Calculated properties

When Fe substituting for Ti in geikielite (MgTiO3) in R-3 (1 in 8) is calculated with B1WC (remark: doubtful: the run may have ended in a false, metastable or unconverged electronic or spin state), the total spin moment m<sub>s</sub> of the cell is 2 μB and the maximum local spin moment is 1.931 μB. When the (11-20) surface of CaNi2Ga in P63/mmc (10.2 Å film) is calculated with DFT-LDA, the electron work function is 3.68 eV. When MgZn2Te3 in C2221 is calculated with r²SCAN+rVV10+SOC (remark: doubtful: it includes the strain energy of another functional's geometry), the heat of formation is -0.67 eV per atom. When a neutral V<sub>B</sub> center (site 2 of 3) in B<sub>4</sub>Ta<sub>3</sub>W<sub>3</sub> in C2, #5 (cell size N<sub>atoms</sub> = 30) is calculated with r2SCAN meta-GGA, the greatest distance moved by any host atom is 0.059 Å. When a neutral V<sub>Al</sub> center in AlC<sub>2</sub>SnTi<sub>4</sub> in P-6m2, #187 (cell size N<sub>atoms</sub> = 32) is calculated with AM05, the DOS within ~0.4 eV of E<sub>F</sub> is 0.536 states/eV per atom. We ran DFT (PBEsol) on the (110) facet of ClF<sub>3</sub>PdRb<sub>2</sub> in Amm2, #38 (thickness t = 8.9 Å) and found that its surface energy per unit area is 0.23 J/m². When Co<sub>4</sub>TaTi<sub>5</sub> in P4/mmm, #123 is calculated with EAM (force field), the G<sub>Hill</sub> is 33.70 GPa, the E<sub>VRH</sub> is 92.85 GPa, the elastic stiffness coefficient c<sub>11</sub> is 130.6 GPa, the elastic stiffness coefficient c<sub>12</sub> is 119.7 GPa, the elastic stiffness coefficient c<sub>13</sub> is 125.6 GPa and the elastic stiffness coefficient c<sub>33</sub> is 148.6 GPa. When a (001) film of CaIn<sub>2</sub>Ir<sub>4</sub>Sn<sub>4</sub> (~14 Å thick, indexed on the ordered crystal's axes, outermost Sn replaced by Ga) is calculated with HSE06 hybrid DFT, the electron work function is 4.39 eV. We ran DFT (PBEsol) on a neutral Sc<sub>Sn</sub> center (site 1 of 3) in Ru<sub>3</sub>ScSn<sub>2</sub> in P-3m1, #164 (cell size N<sub>atoms</sub> = 36) and found that its DOS within ~0.4 eV of E<sub>F</sub> is 0.586 states/eV per atom. We ran r2SCAN meta-GGA on Cd<sub>2</sub>Cs<sub>3</sub>O<sub>8</sub>Ti<sub>2</sub>Tl in P-4, #81 and found that its electron effective mass m* is 0.72 mₑ. We ran r2SCAN meta-GGA on In<sub>3</sub>MgY<sub>4</sub> in I4/mmm, #139 and found that its lattice constant a is 5.304 Å, its c is 15.09 Å, its theoretical density is 5.667 g cm⁻³, its nearest-neighbor distance averaged over all atoms is 3.228 Å and its shortest interatomic distance is 3.217 Å. We ran DFT (PBEsol) on a neutral Fe<sub>i</sub> center in FeO<sub>6</sub>RaTe in P312, #149 (cell size N<sub>atoms</sub> = 27) and found that its total spin moment m<sub>s</sub> of the cell is 8.015 μB and its maximum local spin moment is 3.137 μB. We ran DFT (PBEsol) on the (001) facet of CrIr<sub>4</sub> in I4/m, #87 (thickness t = 5.7 Å) and found that its calculated E<sub>gap</sub> is 0.00 eV. We ran r2SCAN meta-GGA on the (10-11) surface of WRh3 in P63/mmc (6.4 Å film) and found that its nearest-neighbor distance averaged over all atoms is 2.510 Å, its slab thickness d between the centres of the outermost atoms is 5.692 Å and its shortest interatomic distance is 2.444 Å. We ran DFT (PBEsol) on a Bi<sub>Zr</sub> center (site 1 of 2) in ordered Zr<sub>0.75</sub>Ti<sub>0.25</sub>O<sub>2</sub> in Cmmm, #65 (1 of 6 replaced) (remark: doubtful) and found that its total spin moment m<sub>s</sub> of the cell is 0.500 μB and its maximum local spin moment is 0.074 μB. We ran r2SCAN meta-GGA on a Se<sub>P</sub> center (next to 1 Al and 3 In) in Al<sub>2</sub>In<sub>3</sub>NP<sub>4</sub> in Cm, #8 (1 of 12 replaced) and found that its lattice constant a is 6.763 Å, its unit-cell edge length b is 19.62 Å, its c is 3.960 Å, its ⟨d⟩ from the doped site to its 4 NNs is 2.647 Å and its ΔV/V (per-atom volumes) is 1.560 %.